DFT results

dissociative ionization of gaseous Rh(CO)3 by electron impact to give Rh(CO)2 + CO⁺ + 2 e⁻
functional: CCSD(T)//ωB97X-D3(BJ)
remark: not checked against measurements
thermodynamic threshold (T = 0 K): 15.36 eV

appearance of Br⁺ from gaseous RuBr2(CO) under electron impact (co-products: RuBr(CO) + 2 e⁻)
functional: ωB97M-V//ωB97X-D3(BJ)
remark: not checked against measurements; a ground state's spin is unsure
thermodynamic threshold (T = 0 K): 14.53 eV

gaseous FeF(CO)4, name: tetracarbonylfluoroiron
functional: PBE0-D3(BJ)//ωB97X-D3(BJ)
remark: not checked against measurements; the double hybrid and the other functionals disagree
EA_ad: 2.28 eV
first VDE of the corresponding monoanion: 3.17 eV

gas-phase reaction SiH3F → SiH2F + H
functional: r²SCAN-D4//PBE0-D3(BJ)
bond dissociation enthalpy (BDE) at 298 K: 374.3 kJ mol⁻¹

pristine AlN(10-10) after adsorption of 9.7 HF/nm², in-plane supercell area: 0.93 nm2
functional: r²SCAN+rVV10
remark: a rebuilt layer, which a real surface needn't reach
number of back bonds broken in the simulation cell: 6

gaseous ZnEt(OH), name: ethyl(hydroxo)zinc
functional: ωB97M-V without VV10//ωB97X-D3(BJ)
remark: not checked against measurements
mean static electronic polarizability volume α′: 8.16 Å³

N(CH3)2 transfer from Al(N(CH3)2)3Br* to the Al-terminated Al3Ta(110) surface to give Al(N(CH3)2)2Br* and N(CH3)2*
functional: optB88-vdW//rev-vdW-DF2
remark: the same calculation in rev-vdW-DF2 missed its lab check; the barrier may be too low, as DFT didn't follow the whole path
reaction barrier measured from the adsorbed reactant: 0.32 eV

InGaZnO4 [P2/m], Zn on Ga's site next to Zn on Ga's site, with its cations ordered, in its lowest form at each charge
functional: DD-r²SCAN
remark: not checked against measurements
relaxation volume (charge state +1, electron reservoir at the VBM): 11.4 Å³
trace of the relaxation volume tensor for q = +1, EF at the CBM: 15.0 Å³

p(2×2)-O/Ir(111) (0.25 ML, fcc hollow), surface O atom (bonded to Ir, and to C of the adsorbate; 0.8 Å above the adsorbate-free surface's top heavy atom) beside reacted dicobalt hexacarbonyl tert-butylacetylene (split into C10H10Co2O4 (on Ir), CO (on Ir and O) and CO2 (with O from the slab, with no bond to the surface)), adsorbate coverage of 0.98 per nm²
functional: r²SCAN+rVV10
remark: other products may be lower
bond length d(O-Ir): 2.07 Å
distance from surface O to the bonded C atom of the adsorbate: 1.30 Å

aniline adsorbed on hydroxylated β-Ga2O3(010), with 5.8 terminal OH and 5.8 bridging OH per nm², coverage 0.73 per nm², intact
functional: ωB97M-V//r²SCAN+rVV10
remark: not checked against measurements
adsorption energy, negative when adsorption is favourable: -1.25 eV

non-crystalline SiO2, one CO molecule, at rest in the lowest-energy site of one cell, centered 3.34 Å from the nearest atom of the pristine glass, shortest contact C–O 3.23 Å
functional: r²SCAN+rVV10
remark: a learned potential made the glass
highest harmonic frequency of the guest (host atoms fixed): 2180 cm⁻¹
2nd highest harmonic vibrational wavenumber of the guest in the rigid glass: 110 cm⁻¹
rigid-host harmonic frequency ω of guest mode 3 (in descending order of frequency): 80 cm⁻¹
4th largest harmonic wavenumber of the guest species with the host immobilized: 60 cm⁻¹
5th largest harmonic wavenumber of the guest species with the host immobilized: 50 cm⁻¹

surface reaction C5H4(C2H5)* + O* → cyclo[C(CHCH3)CHCHCHCH]* + OH* on the (0001) facet of Ru
functional: harmonic transition-state theory on optB88-vdW//rev-vdW-DF2
remark: the same calculation in rev-vdW-DF2 missed its lab check on barriers
lg(kf/s⁻¹) at 200 °C, site-normalised, unit coverages: 0.1
lg(kf/s⁻¹) at 300 °C, site-normalised, unit coverages: 2.3
lg(kf/s⁻¹) at 400 °C, site-normalised, unit coverages: 3.9
log10(k_rev/s⁻¹) at 300 °C, per site at unit coverages: 3.3

adsorbate-free CoSi2(111) cut to expose an intact Si-Co-Si sandwich layer, surface Si atom (bonded to 3 Co and Si, and to N of the adsorbate; 0.1 Å above the adsorbate-free surface's top heavy atom) beside intact adsorbed Zr(NEtMe)4, adsorbate coverage of 0.91 per nm²
functional: r²SCAN ΔSCF on r²SCAN+rVV10 geometries
remark: its lab check passed, but had no case like this
Si 2p3/2 core-level binding energy (CLBE, Fermi-level reference, aligned to one measured peak): 99.36 eV
Si 2p3/2 BE shift from the substrate signal: -0.03 eV
Si 2p3/2 CLS in the initial-state approximation, relative to the substrate peak: -0.04 eV
Si 2p3/2 XPS shift due to final-state effects, measured from the substrate's own peak: 0.01 eV

180°-twisted SnSe2 bilayer with AbC CbA stacking, P = 1 GPa along the layer normal, ABC notation starting at the bottom, uppercase for anion sites
functional: optB86b-vdW
remark: not checked against measurements; sensitive to the choice of valence shells
energy (enthalpy) measured from the AbC AcB registry: 176.85 meV per unit cell
interlayer gap Δz between the interfacial atomic planes: 3.613 Å

H2S on an otherwise clean Cu(110) surface, intact molecule, surface coverage 0.93 nm^-2
functional: r²SCAN+rVV10
shortest S-Cu bond length between adsorbate and surface: 2.29 Å
largest S-H bond length change upon adsorption: 0.008 Å

hydroxylated monoclinic ZrO2(-111) with 4.5 bridging OH nm⁻², reaction [C2H5O]* + MoO2Cl2 → Cl* + [C2H5O]MoO2Cl at a full inhibitor layer of ethanol (bound by EtOH + OH* → C2H5O* + H2O; 4.5 per nm²), 1.33 nm² supercell, gas pressure 10 Pa
functional: transition-state theory on r²SCAN+rVV10
remark: not checked against measurements; no saddle was found; the products lie above the transition state; with estimated vibrations
log10 of the reaction probability per impingement at T = 400 °C: 0.0

gas-phase reaction GeMeCl3 → GeCl3 + Me
functional: a collision-limit estimate on PBE0-D3(BJ)
remark: not checked against measurements
log10 of an upper bound on the high-pressure rate constant in s⁻¹ at 200 °C: -16.7
log10 of an upper bound on the high-pressure rate constant in s⁻¹ at 300 °C: -10.6
log10 of an upper bound on the high-pressure rate constant in s⁻¹ at 400 °C: -6.3

bare W(110), reaction Si2Cl6 → Si(SiCl3)Cl2* + Cl* at a full inhibitor layer of butanethiol (bound by BuSH → C4H9* + S* + ½ H2; 2.7 per nm²), 1.48 nm² cell
functional: optB88-vdW//r²SCAN+rVV10
remark: not checked against measurements
ΔEr for forming the adsorbed products from the non-interacting reactants: -0.52 eV

In-Ga-Zn oxide (amorphous, 4:2:3 metal atomic ratio), In atom (neighbours O at 2.09, 2.18, 2.22, 2.27 and 2.43 Å; H at 1.80 Å; nearest metal In at 3.08 Å; 1.8 Å from the defect) at an O vacancy holding two H (charge +2; as one H on metal and a hydroxyl; the missing O was bonded to 3 In; nearest metals In at 2.1 Å, In at 2.5 Å, Zn at 2.8 Å, In at 2.9 Å and Zn at 3.4 Å)
functional: HSE06 ΔSCF on r²SCAN geometries
remark: not checked against measurements; a learned potential made the glass; without the cell's charged background, about 0.2 eV higher per unit of positive charge
In 3d core-level binding energy shift relative to the In average in the defect-free film: 0.07 eV

unsupported monoclinic θ-Al2O3(100) film (C2/m, 6 cation layers), hkl for a 11.8 × 2.9 × 5.6 Å cell, adsorbate-free, in-plane cell optimized, areas quoted as cleaved
functional: HSE06 on r²SCAN+rVV10 geometries
remark: not checked against measurements; the k-mesh can miss a band edge
mean ionization potential (IP) of the top and bottom surfaces: 7.96 eV
electron affinity χ (two-surface average): 1.66 eV
calculated band gap (counting any surface states): 6.30 eV

Σ3 [1-10] (77-2)_1/(1 1 10)_2 asymmetric tilt boundary in a bcc Mo bicrystal
functional: DFT (r2SCAN)
radius of the largest sphere that contains no nucleus: 2.12 Å

(11-23) twin in WC-type MoP
functional: DFT (r2SCAN)
radius of the largest sphere that contains no nucleus: 2.15 Å

RhAl (rhodium aluminide) [Pm-3m], random substitution of rhodium by chlorine, 6.1 defects per 100 lattice sites, i.e. 12% of the Rh sublattice
functional: DFT (PBEsol)
remark: many defects may have changed form on relaxing
electronic density of states at the Fermi energy, N(EF): 0.26 states/(eV atom)

aqueous cleavage of the Si-O bond of Si(OSi(OH)3)(OH)2-OSi(OH)3 (a cluster model of SiO2) by HF, 3 extra explicit H2O, [etchant] = 1 M, associative pathway
functional: B3LYP-D4/C-PCM
remark: this method missed its lab check
Gibbs free energy at 25 °C of the upper point relative to the lower point (points taken from the ωB97M-V barrier): 47.2 kJ mol⁻¹

reaction MoI4* + SiCl3* → MoI3* + SiCl3I* on the Si-terminated Mo3Si(110) surface
functional: harmonic transition-state theory on rev-vdW-DF2
remark: this method missed its lab check on barriers
lg(kf/s⁻¹) at 200 °C, site-normalised, unit coverages: 5.1
lg(kf/s⁻¹) at 300 °C, site-normalised, unit coverages: 6.5
lg(kf/s⁻¹) at 400 °C, site-normalised, unit coverages: 7.4

clean Si(001)-2×1 with rebonded SB steps, reaction SiH4(g) → SiH3* + H* (dissociative adsorption) at the two atoms of the upper terrace's last dimer (bare Si and bare Si), 4.73 nm² cell
functional: RPBE//r²SCAN+rVV10
remark: r2SCAN+rVV10 missed its lab check on barriers; the steps were kept buckled, though a level form with spins is lower in some methods
forward reaction barrier from the adsorbed state: 0.25 eV
relative energy of the transition state (zero = separated reactants): 0.29 eV
backward reaction barrier: 1.94 eV
overall reaction barrier, maximum energy rise from any state to a subsequent state: 0.29 eV

gaseous C(OH)2, name: dihydroxocarbon
functional: ωB97X-D3(BJ)
zero-point energy: 0.925 eV
harmonic wavenumber of the lowest-frequency vibration: 650 cm⁻¹
highest harmonic vibrational frequency: 3868 cm⁻¹

Ti(NH)I2 adsorbed on N/Ti-terminated TiN(100)
functional: rev-vdW-DF2
d(N–H) in the adsorbate: 1.02 Å

gas-phase abstraction Rh(cod)Cp + H → Rh(cyclo[CH2CH2CHCHCH2CHCHCH])Cp + H2, cod: 1,5-cyclooctadiene
functional: ωB97M-V//ωB97X-D3(BJ)
κ_Eck at 100 °C for the highest-lying TS: 2.9
κ_Eck at 200 °C for the highest-lying TS: 2
κ_Eck at 300 °C for the highest-lying TS: 1.6
κ_Eck at 400 °C for the highest-lying TS: 1.4

N on O's site in a stack of amorphous HfO2 and amorphous SiO2 between TiN(001) electrodes with 1.7 more O per nm², 2.1 Å from the electrode's outer plane at interface 2 (with the amorphous SiO2), at a site bonded to 1 Si + 1 Ti, 8.6×10¹³ per cm²
functional: DFT (PBEsol)
remark: one site in one model
number of electrons transferred from the defect to the electrode (Bader): -0.19
net Bader charge of the N atom: -1.60 e

interstitial O in a stack of amorphous Al2O3 between Ru(0001) electrodes, 1.4 Å from the electrode's outer plane at interface 2, 10.5×10¹³ per cm²
functional: hybrid DFT (HSE06)
remark: one site in one model; run without spin; only its sign was checked against measurements
change in the barrier to electrons at the gate electrode (positive when the effective work function goes up): -0.05 eV

antipolar Pbca polymorph of ZrO2 containing 6.25% gallium in its cation sublattice and 3.12% fluorine in its anion sublattice, fully relaxed, single Zr30Ga2O62F2 SQS
functional: DFT (r2SCAN)
remark: not checked against measurements
total energy relative to the ferroelectric orthorhombic phase (Pca21): 7.9 meV per formula unit